First-principles data

Crystal; Space group; Case; Theory; Remark; Result
Sr2PbGe2; Cmmm; r2SCAN structure, axes a < c < b; LAK + Boltzmann transport with a constant relaxation time; "the same calculation in r2SCAN missed its lab check on Hall coefficients for a constant mean free path; a component's sign depends on the scattering that is assumed"; "ordinary weak-field Hall coefficient at 295 K (negative if electron-like) (field along a) 1.80 ×10⁻¹⁰ m³/C; ordinary weak-field Hall coefficient at 295 K (negative if electron-like) (field along b) -0.363 ×10⁻¹⁰ m³/C; ordinary weak-field Hall coefficient at 295 K (negative if electron-like) (field along c) 3.85 ×10⁻¹⁰ m³/C; ordinary weak-field Hall coefficient at 295 K (negative if electron-like) (averaged over directions) 1.76 ×10⁻¹⁰ m³/C"
Cu3Au-type ScPt3; -; -; r2SCAN + Boltzmann transport with electron-phonon scattering; this method missed its lab check on Hall coefficients for a constant mean free path; "ordinary weak-field Hall coefficient at 295 K (negative if electron-like) 2.47 ×10⁻¹⁰ m³/C; phonon-limited Hall mobility at 295 K 15 cm²/(V s)"
CaGaN; P4/nmm; r2SCAN-optimized geometry; r2SCAN + spin-orbit coupling + Boltzmann transport with a constant relaxation time; "the same calculation in r2SCAN missed its lab check on Hall coefficients for a constant mean free path; so anisotropic that a polycrystal's value can lie far from the mean"; "ordinary weak-field Hall coefficient at 295 K (negative if electron-like) (field along a) -10.5 ×10⁻¹⁰ m³/C; ordinary weak-field Hall coefficient at 295 K (negative if electron-like) (field along c) -0.463 ×10⁻¹⁰ m³/C; ordinary weak-field Hall coefficient at 295 K (negative if electron-like) (averaged over directions) -7.18 ×10⁻¹⁰ m³/C"
Cu3Au-type ScIr3; -; r2SCAN-optimized geometry; r2SCAN + spin-orbit coupling + Boltzmann transport with a constant mean free path; the same calculation in r2SCAN missed its lab check; ordinary weak-field Hall coefficient at 295 K (negative if electron-like) 0.538 ×10⁻¹⁰ m³/C
ZrMoP; P-62m; r2SCAN structure; PBEsol + Boltzmann transport with a constant relaxation time; "the same calculation in r2SCAN missed its lab check on Hall coefficients for a constant mean free path; the mean Hall coefficient's sign depends on the scattering that is assumed; so anisotropic that a polycrystal's value can lie far from the mean"; "ordinary weak-field Hall coefficient at 295 K (negative if electron-like) (field along a) 2.72 ×10⁻¹⁰ m³/C; ordinary weak-field Hall coefficient at 295 K (negative if electron-like) (field along c) -1.72 ×10⁻¹⁰ m³/C; ordinary weak-field Hall coefficient at 295 K (negative if electron-like) (averaged over directions) 1.24 ×10⁻¹⁰ m³/C"
RuAl2; I4/mmm; r2SCAN-optimized geometry; PBEsol + Boltzmann transport with a constant mean free path; "the same calculation in r2SCAN missed its lab check; its Fermi surface is small, so slight doping could change this greatly; it has a gap, or nearly one, in some functional, so may be no metal"; "ordinary weak-field Hall coefficient at 295 K (negative if electron-like) (field along a) 52.0 ×10⁻¹⁰ m³/C; ordinary weak-field Hall coefficient at 295 K (negative if electron-like) (field along c) -11.9 ×10⁻¹⁰ m³/C; ordinary weak-field Hall coefficient at 295 K (negative if electron-like) (averaged over directions) 30.7 ×10⁻¹⁰ m³/C"
tetragonal lanthanum dicarbide; -; r2SCAN-optimized geometry; r2SCAN + spin-orbit coupling + Boltzmann transport with a constant relaxation time; the same calculation in r2SCAN missed its lab check on Hall coefficients for a constant mean free path; "ordinary weak-field Hall coefficient at 295 K (negative if electron-like) (field along a) -3.06 ×10⁻¹⁰ m³/C; ordinary weak-field Hall coefficient at 295 K (negative if electron-like) (field along c) -2.34 ×10⁻¹⁰ m³/C; ordinary weak-field Hall coefficient at 295 K (negative if electron-like) (averaged over directions) -2.82 ×10⁻¹⁰ m³/C"
Mg; Im-3m; r2SCAN structure; HSE06 + Boltzmann transport with a constant relaxation time; "the same calculation in r2SCAN missed its lab check on Hall coefficients for a constant mean free path; the lattice has imaginary phonons at 295 K in one or more functionals"; ordinary weak-field Hall coefficient at 295 K (negative if electron-like) -0.451 ×10⁻¹⁰ m³/C
ditantalum silicide (Ta2Si); I4/mcm; r2SCAN-optimized geometry; r2SCAN + Boltzmann transport with a constant relaxation time; this method missed its lab check on Hall coefficients for a constant mean free path; "ordinary weak-field Hall coefficient at 295 K (negative if electron-like) (field along a) -3.17 ×10⁻¹⁰ m³/C; ordinary weak-field Hall coefficient at 295 K (negative if electron-like) (field along c) -9.68 ×10⁻¹⁰ m³/C; ordinary weak-field Hall coefficient at 295 K (negative if electron-like) (averaged over directions) -5.34 ×10⁻¹⁰ m³/C"
LaPt2B; P6222; r2SCAN-optimized geometry; r2SCAN + spin-orbit coupling + Boltzmann transport with a constant relaxation time; "the same calculation in r2SCAN missed its lab check on Hall coefficients for a constant mean free path; a component's sign depends on the scattering that is assumed"; "ordinary weak-field Hall coefficient at 295 K (negative if electron-like) (field along a) -2.08 ×10⁻¹⁰ m³/C; ordinary weak-field Hall coefficient at 295 K (negative if electron-like) (field along c) -26.7 ×10⁻¹⁰ m³/C; ordinary weak-field Hall coefficient at 295 K (negative if electron-like) (averaged over directions) -10.3 ×10⁻¹⁰ m³/C"
LaPd2Ge2; I4/mmm; r2SCAN structure; LAK + Boltzmann transport with a constant relaxation time; the same calculation in r2SCAN missed its lab check on Hall coefficients for a constant mean free path; "ordinary weak-field Hall coefficient at 295 K (negative if electron-like) (field along a) 1.94 ×10⁻¹⁰ m³/C; ordinary weak-field Hall coefficient at 295 K (negative if electron-like) (field along c) -1.90 ×10⁻¹⁰ m³/C; ordinary weak-field Hall coefficient at 295 K (negative if electron-like) (averaged over directions) 0.659 ×10⁻¹⁰ m³/C"
PdSe; P42/m; r2SCAN structure; r2SCAN + Boltzmann transport with a constant mean free path; "this method missed its lab check; its Fermi surface is small, so slight doping could change this greatly; it has a gap, or nearly one, in some functional, so may be no metal; the bands' parts of the mean Hall coefficient nearly cancel, so unequal scattering could change even its sign"; "ordinary weak-field Hall coefficient at 295 K (negative if electron-like) (field along a) -4.55 ×10⁻¹⁰ m³/C; ordinary weak-field Hall coefficient at 295 K (negative if electron-like) (field along c) -60.9 ×10⁻¹⁰ m³/C; ordinary weak-field Hall coefficient at 295 K (negative if electron-like) (averaged over directions) -23.3 ×10⁻¹⁰ m³/C"
beta1-divanadium hydride; -; structure optimized with r2SCAN, axes chosen so that c > a > b; PBEsol + Boltzmann transport with a constant mean free path; "the same calculation in r2SCAN missed its lab check; the lattice has imaginary phonons at 295 K in one or more functionals"; ordinary weak-field Hall coefficient at 295 K (negative if electron-like) (averaged over directions) 1.61 ×10⁻¹⁰ m³/C
NbOsTe4; Pmn21; r2SCAN-relaxed structure, a < b < c; PBEsol + Boltzmann transport with a constant relaxation time; "the same calculation in r2SCAN missed its lab check on Hall coefficients for a constant mean free path; without dispersion, so weakly bound layers or chains may lie too far apart; so anisotropic that a polycrystal's value can lie far from the mean"; "ordinary weak-field Hall coefficient at 295 K (negative if electron-like) (field along a) 26.9 ×10⁻¹⁰ m³/C; ordinary weak-field Hall coefficient at 295 K (negative if electron-like) (field along b) 18.9 ×10⁻¹⁰ m³/C; ordinary weak-field Hall coefficient at 295 K (negative if electron-like) (field along c) 18.4 ×10⁻¹⁰ m³/C; ordinary weak-field Hall coefficient at 295 K (negative if electron-like) (averaged over directions) 21.4 ×10⁻¹⁰ m³/C"
LuNi2Ge2; I4/mmm; r2SCAN-optimized geometry; LAK + Boltzmann transport with a constant relaxation time; "the same calculation in r2SCAN missed its lab check on Hall coefficients for a constant mean free path; the mean Hall coefficient's sign depends on the scattering that is assumed"; "ordinary weak-field Hall coefficient at 295 K (negative if electron-like) (field along a) 1.73 ×10⁻¹⁰ m³/C; ordinary weak-field Hall coefficient at 295 K (negative if electron-like) (field along c) -1.08 ×10⁻¹⁰ m³/C; ordinary weak-field Hall coefficient at 295 K (negative if electron-like) (averaged over directions) 0.793 ×10⁻¹⁰ m³/C"
Ta2AlC MAX phase; P63/mmc; r2SCAN structure; PBEsol + Boltzmann transport with a constant relaxation time; "the same calculation in r2SCAN missed its lab check on Hall coefficients for a constant mean free path; so anisotropic that a polycrystal's value can lie far from the mean"; "ordinary weak-field Hall coefficient at 295 K (negative if electron-like) (field along a) -3.99 ×10⁻¹⁰ m³/C; ordinary weak-field Hall coefficient at 295 K (negative if electron-like) (field along c) -0.394 ×10⁻¹⁰ m³/C; ordinary weak-field Hall coefficient at 295 K (negative if electron-like) (averaged over directions) -2.79 ×10⁻¹⁰ m³/C"